CH3 on the Si-terminated IrSi(011) surface (axes b < a < c) with a precoverage of 7.6 Si per nm², slab area 1.57 × 10⁻¹⁴ cm² per cell; rev-vdW-DF2; shortest interfacial C–Si bond, adsorbate C to surface Si: 1.89 angstrom; intramolecular C–H bond length of the adsorbed species: 1.10 angstrom
fragmentation of adsorbed SiCl4 into adsorbed SiCl3 and one chlorine adatom on the Si-terminated (111) face of C54 TiSi2 precovered with fluorine at an areal density of 13.2 atoms/nm², slab area 1.36 × 10⁻¹⁴ cm² per cell; rev-vdW-DF2 (remark: this method missed its lab check on clean surfaces' barriers; the surface itself rearranges; the layer rearranges into a lower form than its reference; the layer has a lower arrangement that the search missed; the barrier may be too high, as the path starts above the reactants' lowest state; counts from the reactant's rearranged layer; the top may be too high, as its layer is in a higher form than the reactant's; the search may have missed a lower arrangement of the layer; may include a further rebuilding of the surface; the layer is metastable); reaction barrier measured from the adsorbed reactant: 2.81 eV
α-cristobalite SiO2(101) with 4.9 single silanols per nm², etch step (*O)3Si(CH3) + CF3(g) → (*O)3Si(CH2•) + CHF3(g) (CF3• taking H), 1.63 nm² cell; r2SCAN+rVV10 (remark: charges from the smooth valence density); net atomic charge of the reacting H in the TS from Bader analysis: 0.15 e
hexagonal lanthana (space group P-3m1), defect pair of an Y-on-La substitution and an Y-on-La substitution, charge +1, spin 1/2, about Cs symmetry, nucleus: Y with 7 O at 2.22 to 2.89 Å, part of the defect, 2.56 Å from the atom with the most spin, mean of 2 alike; DD-PBE0 on HSE06 geometries; net spin within the atom's Voronoi cell: -0.011 electrons
amorphous Al2SiO5, one Kr atom, at one cell's bottleneck, in a ring of 5 Al, 1 Si and 6 O atoms, centred 1.09 Å from the nearest atom of the undisturbed glass, closest contact Kr to Al 2.42 Å; PBE0-D3(BJ) on r2SCAN+rVV10 geometries (remark: not checked against measurements; a learned potential made the glass; bonds of the glass change); activation energy of permeability (peak of the lowest-barrier path across the glass, gas-phase reference): 5.24 eV
N adatom on the Rh(211) surface with an initial NH areal density of 9.4 nm⁻², slab area 1.07 × 10⁻¹⁴ cm² per cell; r2SCAN+rVV10//rev-vdW-DF2 (remark: the same calculation in rev-vdW-DF2 missed its lab check on clean surfaces; the layer rearranges into a higher form than its reference, and a lower one may exist; the slab's lower magnetic state isn't used); formation energy ΔE_f with respect to gaseous NH3 and H2: 1.70 eV; shift in adsorption energy vs. the clean surface (positive if weaker): 1.49 eV
monoclinic HfO2 (space group P21/c), Ca on Hf's site next to Ta on Hf's site, charge 0, spin 1/2, about C1 symmetry, nucleus: O with 2 Hf at 2.04 to 2.11 Å, 1 O at 2.12 Å and 1 Ca at 2.35 Å, with the most spin; PBEsol on HSE06 geometries (remark: this charge is never the stable one); a_iso(¹⁷O): -29.7 MHz; anisotropic part b of the ¹⁷O hyperfine interaction (A∥ = a_iso + 2b): -77.9 MHz; C_Q(¹⁷O): -7.94 MHz; net spin within the atom's Voronoi cell: 0.502 electrons
a-In–Ga–Zn–O with cation ratio In:Ga:Zn = 2:1:1, In atom (bonded to 6 O; 2.68 Å from the defect) at an O vacancy holding two H (charge +2; as one H on metal and a hydroxyl; the missing O was bonded to 1 In, 2 Ga and 1 Zn; nearest metals Ga at 1.7 Å, Zn at 2.0 Å, In at 2.2 Å, Ga at 2.9 Å and In at 3.8 Å); LAK on r2SCAN geometries (remark: such values missed their lab check, which had only other elements; a learned potential made the glass); indium-115 quadrupolar coupling C_Q: -196 MHz
w-aluminum nitride, defect pair of a Ge-on-Al substitution and a N self-interstitial, charge +1, spin 1/2, about Cs symmetry, nucleus: Al with 5 N at 1.91 to 2.22 Å, 3.22 Å from the atom with the most spin; DD-PBE0 on HSE06 geometries (remark: the isotropic part lacks core polarization); a_iso(²⁷Al): -5.71 MHz; axial part b of the aluminum-27 hyperfine interaction (A∥ = A_iso + 2b): 0.34 MHz
pristine p(2×2)-reconstructed Ge(100) with buckled dimers, N atom (bonded to 2 C and Sn; one of 2 alike) of intact adsorbed Sn(NMe2)4, adsorbed at an areal density of 0.78/nm²; PBEsol ΔSCF on r2SCAN+rVV10 geometries (remark: its lab check passed, but had no case like this; at best metastable, as a reacted form is lower; less sure, as electrons probably drifted into a level that the hole pulls down); N 1s core ionization energy (relative to the vacuum level of the surface with no adsorbate, calibrated using one experimental peak): 403.33 eV
W_Zn with added H near the a-HfO2/a-InGaZn4O7 interface, 0.3 angstroms inside the HfO2 (amorphous) from interface 1; hybrid DFT (HSE06) (remark: one site in one model; the passivant doesn't stay bonded at the defect); total spin moment in charge state +4: 1 μB; largest Hirshfeld-projected spin on any one atom, an W atom, charge state +4: 0.75 μB
SiC (silicon carbide) (space group P6_3mc), Cr substituting for Si at the C-core vacancy-type Frank partial dislocation, 4H polytype, b = 1/4[0001], line direction ⟨11-20⟩, fault plane (0001), lowest-energy core found, one defect every 12.3 Å along the line; dielectric-dependent r2SCAN hybrid on r2SCAN geometries (remark: the same calculation in r2SCAN missed its lab check in Si); defect–dislocation binding energy for q = 0, positive for attraction: 1.57 eV
a single Pb adatom on bare TiN(111), ending in Ti; r2SCAN+rVV10 (remark: this method missed its lab check on metal adatoms; the slab's magnetism may be an artefact); E_ad, free-atom reference (negative for exothermic adsorption): -4.202 eV
(001)-oriented anatase TiO2 after surface hydroxylation (4.7 × 10¹⁴ terminal OH groups/cm²), Ti atom (in C12H21O2Ti; bonded to 2 O and 5 C, and to O of the surface) of the adsorbed product of the step O-H* + Ti(C5Me5)(OMe)3 → O-Ti(C5Me5)(OMe)2* + MeOH, adsorbed at an areal density of 0.78/nm²; HSE06 ΔSCF on r2SCAN+rVV10 geometries (remark: its lab check passed, but had no case like this; the real surface's full reconstruction is left out; its calibration, in a metal, may not carry over; the product may have lower forms; less sure for a transition metal in a compound); Ti 2p3/2 core ionization energy (relative to the vacuum level of the surface with no adsorbate, calibrated using one experimental peak): 461.96 eV
polar orthorhombic (Pca21) Hf0.5Zr0.5O2 with Zn on 3.12% of the cation sites and compensating vacancies on 1.56% of the O sites, (111) film at +2% biaxial strain, one quasi-random Zr16Hf15ZnO63 cell, lowest unconstrained path found for polarization reversal in 32 formula units; HSE06 on r2SCAN+rVV10 geometries; calculated energy band gap (at the transition state): 5.5 eV
W(110), with half a layer of O in threefold hollows (2×1), after adsorbing 10.6 F per nm², 1.13 nm² cell; RPBE//r2SCAN+rVV10 (remark: a rebuilt layer, which a real surface needn't reach; r2SCAN+rVV10 missed its lab check on level shifts); work function: 5.75 eV; work function change upon surface modification: 0.91 eV
ordered Hf0.5Zr0.5O2 (space group Pc), N at an interstitial site, total magnetic moment 0 μB for q = +3 and 1 μB for q = +2, metastable configuration at q = +3; HSE06 + one-dimensional multiphonon theory (remark: the host also self-traps holes; such values missed their lab check badly, and real capture can be far faster); hole capture cross-section σ_p at 300 K via direct multiphonon emission, defect charge q = +2 before capture: 1.3e-18 cm²; hole capture cross-section σ_p at 150 K via direct multiphonon emission, defect charge q = +2 before capture: 1.3e-19 cm²; hole capture cross-section σ_p at 450 K via direct multiphonon emission, defect charge q = +2 before capture: 3.7e-18 cm²; hole capture coefficient C_p at 300 K by direct multiphonon capture, initial charge state +2: 9.8e-12 cm³/s; activation energy of the hole capture cross section near 300 K for charge state +2: 0.07 eV
antipolar orthorhombic (Pbca) Hf0.5Zr0.5O2 with Se on 6.25% of the anion sites, 0 GPa, Hf16Zr16O60Se4 quasirandom supercell, single configuration; DFT-PBEsol (remark: not checked against measurements; the antipolar phase is strongly distorted); smallest of the three pseudocubic lattice parameters: 5.108 angstrom; pseudocubic lattice parameter b_pc, with a_pc ≤ b_pc ≤ c_pc: 5.123 angstrom; longest pseudocubic lattice constant: 5.304 angstrom
reaction iPr-amd* → CH3CH(CH3)NC(CH2)NCH(CH3)CH3* + H* on Co/Si-terminated CoSi2(110), iPr-amd: N,N'-diisopropylacetamidinate; harmonic transition-state theory on RPBE//rev-vdW-DF2; log₁₀ of the forward rate constant k_f (s⁻¹) at 200 °C: -1.8; log₁₀ of the forward rate constant k_f (s⁻¹) at 300 °C: 0.7; log₁₀ of the forward rate constant k_f (s⁻¹) at 400 °C: 2.4; log10(k_rev/s⁻¹) at 300 °C, per site at unit coverages: 8.1
non-crystalline Ga2O3, O atom (bonded to 2 Ga; 3.31 Å from the defect) at an O vacancy holding one H (charge -1; as H on metal; the missing O was bonded to 3 Ga; nearest metals Ga at 1.4 Å, Ga at 1.7 Å, Ga at 2.1 Å, Ga at 3.1 Å and Ga at 3.5 Å); DFT (r2SCAN) (remark: such values missed their lab check; a learned potential made the glass; metals trap two of the electrons); electric quadrupole coupling constant C_Q of the O-17 nucleus: -4.79 MHz; η (EFG): 0.84
hexagonal gallium nitride, defect pair of a Li-on-Ga substitution and a Sc-on-Ga substitution, charge -2, atom: N with 2 Ga at 1.87 Å, 1 Sc at 1.98 Å and 1 Li at 2.04 Å, 2.0 Å from the defect; DFT (r2SCAN); QTAIM atomic charge of N in the ground state: -1.69 e; shift in the QTAIM atomic charge of N from its value in the defect-free crystal: -0.08 e
a-InGaO (In:Ga = 1:5), Ga atom (with a share of the trapped electrons; neighbours O at 1.92, 1.93, 1.97 and 2.11 Å; nearest metal Ga at 2.50 Å; 1.78 Å from the defect) at an O vacancy holding one H (charge -1; as H on metal; the missing O was bonded to 3 Ga; nearest metals Ga at 1.8 Å, Ga at 1.8 Å, Ga at 2.0 Å, Ga at 3.3 Å and Ga at 3.6 Å); DFT (r2SCAN) (remark: not checked against measurements; a learned potential made the glass; metals trap two of the electrons, and in HSE06 such forms are almost never as stable as charge +1; without the cell's charged background, about 0.2 eV higher per unit of positive charge; with the core hole its sign may differ); ΔE_B(Ga 1s, initial state) with respect to the pristine-film Ga average: -0.35 eV; ΔE_B(Ga 1s, initial state) with respect to the same site in the defect-free cell: -0.02 eV
CO* on Mo(110) at an acac precoverage of 2.3 nm⁻², 1.75 nm² cell, acac: acetylacetonate; RPBE//rev-vdW-DF2 (remark: the same calculation in rev-vdW-DF2 missed its lab check on clean surfaces; the layer has a lower arrangement that the search missed); binding energy to the surface (negative if bound): -1.40 eV
W(OH)3F3 + H2O → W(OH)4F2 + HF (gas-phase protonolysis); ωB97X-D3(BJ); entropy of reaction at 298 K and 1 bar: 0.6 J/(mol K); zero-point energy correction to the reaction enthalpy: -1.5 kJ mol⁻¹
the gas-phase ion-pair formation e⁻ + PtMe3(NH2) → PtMe2(NH2)⁺ + CH3⁻ + e⁻; PBE0-D3(BJ)//ωB97X-D3(BJ) (remark: not checked against measurements); thermodynamic energy threshold E_thr at 0 K: 9.28 eV
scandium-doped HfO2 in the polar Pca2_1 phase, Sc on 6.25% of cation sites with compensating V_O on 1.56% of O sites, uniform switching with polar-spacer interchange, (111) film, ε_biax = +2%, one quasirandom Hf30Sc2O63 cell; DFT (LDA) (remark: not checked against measurements); E_reversed − E_initial (dopants fixed in place): 6.7 meV per formula unit; P_s along c (ΔP/2): 47.7 μC/cm²
Ga(C2H5)3···CF3 pre-reaction complex for gas-phase abstraction leading to Ga(CH3CH)(C2H5)2 + CHF3, spin doublet; ωB97M-V//ωB97X-D3(BJ) (remark: not checked against measurements); enthalpy relative to the separated reactants at 298 K: -77.9 kJ mol⁻¹
Ru(C2H5)Cp(CO)2 adsorbed on Ru(0001) precovered with 7.5 O per nm², slab area 1.59 × 10⁻¹⁴ cm² per cell; optB88-vdW//rev-vdW-DF2 (remark: the same calculation in rev-vdW-DF2 missed its lab check on clean surfaces; an adsorbed state may be short-lived); binding energy to the surface (negative if bound): -2.06 eV; shift in adsorption energy vs. the clean surface (positive if weaker): 0.58 eV
Al0.25Ga0.75N with SiO2 films on its polar faces, Ga atom (bonded to 3 N at 2.01 to 2.03 Å; 0.0 Å from the defect's centre; 0.5 Å into the Al0.25Ga0.75N from the interface at the metal face (0001) of Al0.25Ga0.75N) at a Ga dangling bond (backed by three N) (charge 0; spin moment 1 μB; 0.5 Å into the Al0.25Ga0.75N from the interface at the metal face (0001) of Al0.25Ga0.75N) in a stack; PBEsol ΔSCF on HSE06 geometries (remark: atoms' shifts narrowly missed their lab check; one small model of the interface; the mean of any spin-split line); ΔE_B(Ga 2p) with respect to the mean E_B inside the Al0.25Ga0.75N without the defect: -0.22 eV
amorphous In-Ga oxide (In:Ga = 1:2), interstitial H (charge -1); DFT (r2SCAN) (remark: not checked against measurements; a learned potential made the glass; with the core hole its sign may differ; some sites include a lasting rearrangement of the glass; most sites probably have a lower form); 1σ spread of the initial-state O 1s core-level shift over 32 defect sites, each averaged over all O within 4 Å of the defect, referenced to the same atoms without the defect: 0.10 eV
rutile SnO2 (space group P42/mnm), In on Sn's site, net spin 1 μB at charge 0 and 0 μB at charge -1; DD-r2SCAN (remark: such barriers missed their lab check, and real ones can be far lower); classical e⁻ capture barrier (CCD curve crossing, q_initial = 0): 0.38 eV
AlSb (F-43m) with Be replacing 1.56% of the Al atoms (2.7×10²⁰ cm⁻³), periodically arranged neutral impurities, cell dimensions from r2SCAN+rVV10 for the undoped crystal, no spin-orbit interaction; DFT (r2SCAN) (remark: not checked against measurements); E_V − E_F: 0.110 eV; conduction band minimum relative to the Fermi level: 1.564 eV